When an O atom (bonded to 2 In and 1 Ga; 3.51 Å from the defect) at an O vacancy (charge +2; the missing O was bonded to 2 In and 1 Ga; nearest metals In at 2.2 Å, In at 2.4 Å, Ga at 2.8 Å, Ga at 3.1 Å and Ga at 3.4 Å) in amorphous indium-gallium oxide (1:1 In:Ga) is calculated with r²SCAN (remark: such values missed their lab check; a learned potential made the glass; includes a lasting rearrangement of the glass), the C_Q(¹⁷O) is 5.74 MHz and the quadrupolar asymmetry parameter η_Q is 0.40.

When aqueous C3H6O3 (singlet, protonated at alcohol O and carboxyl O; ligand, in any protonation state: L-lactate) is calculated with B3LYP-D4/C-PCM with 12 explicit outer waters, the mean number of hydrogen bonds accepted from the solute by outer-shell water molecules is 2 and the average hydrogen-bond number ⟨N_HB⟩ (donor: outer waters, acceptor: solute) is 3.

We ran r²SCAN on polar orthorhombic (Pca21) HfO2 with Sc on 12.5% of the cation sites and compensating vacancies on 3.12% of the O sites (stress-free, one quasi-random Hf28Sc4O62 cell) (remark: not checked against measurements) and found that its B_H is 212 GPa and its Hill-averaged shear modulus is 102 GPa.

When the reaction 2 NiAl(s) + Al(CH3)3(g) → Ni2Al3(s) + 3/4 C(s) + 9/4 CH4(g) is calculated with r2SCAN+rVV10//rev-vdW-DF2 (remark: this method missed its lab check, putting depositions too far uphill), the ΔE_el for the reaction is -1.78 eV, the Δ_rG at 200 °C, p_i = 1 bar for every gas is -2.06 eV, the Δ_rG at 300 °C, p_i = 1 bar for every gas is -2.12 eV and the Δ_rG at 400 °C, p_i = 1 bar for every gas is -2.18 eV.

When Zr–O bond cleavage in ZrF3-OZr(OH)3 (a cluster model of ZrO2) by H3PO4 in aqueous solution (microsolvated by 3 extra waters, 1 mol/L etchant, metal binds the entering ligand first) is calculated with ωB97M-V/C-PCM//B3LYP-D4 (remark: this method missed its lab check; includes the metal's uptake of water; the metal may hold too few waters; forms with a further bridge, which can be much lower, were left out), the ΔG of INT3 vs. separated reactants (bond intact, new ligand other than H2O on the metal, 25 °C) is -178.0 kJ/mol, the ΔG(TS4) vs. separated reactants (Zr–O cleavage, 25 °C) is -107.7 kJ/mol and the relative free energy of the product complex (PC) at 25 °C, with the sum of the isolated reactants set to zero is -101.6 kJ/mol.

We ran optB88-vdW//rev-vdW-DF2 on Ru–CH3C(O)CHC(CH2)O bond cleavage in adsorbed Ru(CH3C(O)CHC(CH2)O) on Ru(0001), with both fragments staying adsorbed (remark: this method puts whole depositions too far uphill) and found that its ΔE_r (each adsorbed species calculated separately) is 0.04 eV.

We ran r2SCAN+rVV10 on Sr and Zr co-doped wurtzite GaN (8.33% and 8.33% of cation sites, respectively) (cell and ions relaxed to zero stress, single Ga40Sr4Zr4N48 SQS cell) (remark: not checked against measurements) and found that its unit-cell dimension a is 3.281 Å and its c-axis lattice parameter is 5.259 Å.

When the P vacancy in cubic indium phosphide (F-43m, no. 216) (charge state +1, free-carrier scattering neglected, defect concentration 1 × 10²⁰ cm⁻³) is calculated with PBEsol (partly with r2SCAN force constants) + T-matrix and Boltzmann transport (remark: the same calculation in r2SCAN missed its lab check on dopants that give free carriers; the defect's scattering is probably a little low; a lower structure may have been missed; this charge state may not be the stable one; rough, as an atom is too loosely held to be harmonic), the mean phonon-defect scattering rate τ⁻¹ at a frequency of 0.5 THz is 1.4 ns⁻¹, the mean phonon-defect scattering rate τ⁻¹ at a frequency of 1 THz is 130 ns⁻¹, the mean phonon-defect scattering rate τ⁻¹ at a frequency of 1.5 THz is 40 ns⁻¹, the mean phonon-defect scattering rate τ⁻¹ at a frequency of 2 THz is 69 ns⁻¹ and the mean phonon-defect scattering rate τ⁻¹ at a frequency of 3 THz is 110 ns⁻¹.

We ran PBEsol (partly with r2SCAN force constants) + T-matrix and Boltzmann transport on H on N's site in wurtzite AlN (P63mc) (neutral, H relaxed off the site, like an interstitial beside a vacancy, 1e20 defects/cm³, averaged over directions) (remark: the same calculation in r2SCAN missed its lab check) and found that its LTC at 300 K with the defect modelled solely by its mass difference ΔM is 294 W/m·K and its lattice thermal conductivity at 300 K with defect scattering from force-constant changes only is 124 W/m·K.

We ran r2SCAN-D4//ωB97X-D3(BJ) on dissociative ionization of gaseous NbO2 into NbO + O⁺ + 2 e⁻ by electron impact (remark: not checked against measurements) and found that its thermochemical onset at 0 K is 20.32 eV.

We ran r2SCAN+rVV10//rev-vdW-DF2 on Si3H8 on the silicon-terminated (021) surface of C49-phase TiSi2 (lattice parameters a < c < b) (remark: the same calculation in rev-vdW-DF2 missed its lab check on binding energies; an adsorbate has partly split) and found that its adsorption Gibbs free energy ΔG_ads(T, p) at T = 200 °C and p = 10 Pa, harmonic approximation is 0.26 eV, its adsorption Gibbs free energy ΔG_ads(T, p) at T = 300 °C and p = 10 Pa, harmonic approximation is 0.55 eV and its adsorption Gibbs free energy ΔG_ads(T, p) at T = 400 °C and p = 10 Pa, harmonic approximation is 0.83 eV.

We ran ωB97M(2)//PBE0-D3(BJ) on the gas-phase reaction BiH2(NEt2) → BiH3 + EtN=CHMe (remark: not checked against measurements) and found that its ΔH‡ (298 K), one step is 250.1 kJ/mol.

We ran HSE06 on a palladium dopant on an aluminum site in zincblende aluminum arsenide (F-43m, no. 216) and found that its 0–0 transition energy for electron capture starting from charge state 0 is 1.28 eV, its d_FC (electron capture, initial charge state 0) is 0.16 eV, its average phonon energy ⟨ħω⟩ for electron trapping at a defect of charge 0 is 37 meV, its lower bound on the HR factor for electron capture at charge 0 is 4.5, its classical barrier for electron capture by multiphonon emission at a center of charge 0 is 1.88 eV and its E_em (radiative e⁻ capture, initial charge 0) is 1.11 eV.

We ran PBE0-D3(BJ)//ωB97X-D3(BJ) on dissociative electron capture by gaseous GaH3(PH3) to give GaH2(PH3) + H⁻ (remark: not checked against measurements) and found that its thermochemical onset at 0 K is 2.69 eV.

We ran TASK on the W_In-H complex near the amorphous Al2O3/bixbyite In2O3(001) interface (in the bixbyite In2O3 region, d = 6.6 Å from interface 1) (remark: one site in one model; the passivant doesn't stay bonded at the defect; an unsure charge correction; the same calculation in HSE06 missed its lab check) and found that its +4/+3 ionization level above the VBM of bixbyite In2O3 is 2.01 eV.

When Y on Hf's site next to a vacancy of O in monoclinic HfO2 (P21/c) (charge 0, spin 1/2, on the O site with 3 Hf at a mean 2.08 Å, about C1 symmetry, nucleus: Hf with 6 O at 2.04 to 2.23 Å, 3.45 Å from the atom with the most spin) is calculated with HSE06, the integrated spin magnetization in the atom's Voronoi volume is 0.208 electrons, the s-projected spin magnetization within the atom's PAW sphere is 0.003 electrons, the p-projected spin magnetization within the atom's PAW sphere is 0.006 electrons and the d-projected spin magnetization within the atom's PAW sphere is 0.090 electrons.

We ran r2SCAN-D4//PBE0-D3(BJ) on the gas-phase reaction Co(CO)2(NO)(NMe3) → Co(CO)(NO)(NMe3) + CO (remark: this method missed its lab check; the functionals disagree widely; the program warned about an electronic state) and found that its bond dissociation enthalpy (BDE) at 298 K is 171.9 kJ/mol.

When the exit-channel complex of the gas-phase IrCl3 + BH3 → IrHCl2 + BH2Cl ligand exchange (triplet electronic state) is calculated with PBE0-D3(BJ)//ωB97X-D3(BJ) (remark: not checked against measurements; strong spin-orbit coupling is left out), the enthalpy relative to the separated reactants at 298 K is -189.7 kJ/mol.

We ran one-shot HSE06 on r2SCAN+rVV10 orbitals and geometries on a vacuum-separated ZrO2 (110) slab containing 8 cation planes and constructed from the non-centrosymmetric orthorhombic structure (space group Pca2_1) (c as the polar axis, uptake of 3 H2O per surface in a 37 Å² cell) (remark: not checked against measurements; sensitive to the arrangement of H; the k-mesh can miss a band edge) and found that its IP (average of both sides) is 6.67 eV, its electron affinity averaged over both surfaces is 0.91 eV and its computed band-gap energy (counting any surface states) is 5.75 eV.

We ran rev-vdW-DF2 on the reaction cod* → cyclo[CH2CH2CHCHCH2CHCHCH]* + H* on Si-terminated PtSi(011) (axes b < a < c) (cod: 1,5-cyclooctadiene) and found that its C–H distance in the transition state, breaking bond is 1.44 Å, its ν‡ (magnitude of the imaginary frequency, fixed slab) is 733 cm⁻¹, its q_ads(TS), net Bader charge is -0.91 e and its ΔZPE‡ (forward) is -0.17 eV.

When an In atom (with a share of the trapped electrons; neighbours O at 2.14, 2.21 and 2.30 Å; nearest metal Zn at 2.83 Å; 2.73 Å from the defect) at interstitial H (charge -1; as a hydroxyl; nearest metals Zn at 2.5 Å, Zn at 2.5 Å, Zn at 2.6 Å, In at 2.7 Å and In at 2.7 Å) in amorphous indium gallium zinc oxide with an atomic ratio of In:Ga:Zn = 2:1:3 is calculated with r²SCAN (remark: a learned potential made the glass; metals trap two of the electrons, and in HSE06 such forms are almost never as stable as charge +1; includes a lasting rearrangement of the glass), the s-electron gain inside the atomic sphere vs. the same atom with no defect is 0.22.

When wz-AlN with In on 16.7% of all cation sites, added plane by plane to adjacent (0001) layers (relaxed lattice, Al40In8N48 simulation cell) is calculated with LDA (remark: the same calculation in HSE06 missed its lab check), the computed band-gap energy (counting any defect levels) is 2.38 eV.

We ran LAK on r2SCAN geometries on a Ga atom (neighbours O at 1.80, 1.83, 1.86 and 1.93 Å; nearest metal Zn at 3.02 Å; 3.93 Å from the defect) at an O vacancy (charge +1; the missing O was bonded to 1 Ga and 3 Zn; nearest metals Zn at 1.7 Å, Zn at 1.7 Å, Zn at 2.5 Å, Ga at 2.8 Å and Zn at 3.1 Å) in amorphous indium gallium zinc oxide with an atomic ratio of In:Ga:Zn = 1:3:6 (remark: not checked against measurements; a learned potential made the glass; the isotropic part lacks core polarization; this form is never the stable one in HSE06) and found that its isotropic average Tr(A)/3 of the ⁶⁹Ga hyperfine tensor is 43.1 MHz, its principal value of A(⁶⁹Ga) with the smallest magnitude is 41.5 MHz, its intermediate-magnitude principal component of the gallium-69 hyperfine interaction is 41.7 MHz and its largest-magnitude principal value of the ⁶⁹Ga hyperfine tensor is 46.1 MHz.

When RuCl2(CO)2 surface species on a RuAl(100) slab with aluminum termination is calculated with rev-vdW-DF2, the longest intra-adsorbate Ru-C bond length is 1.97 Å, the longest intra-adsorbate C-O bond length is 1.41 Å and the Ru-Cl bond length of the adsorbed species is 2.66 Å.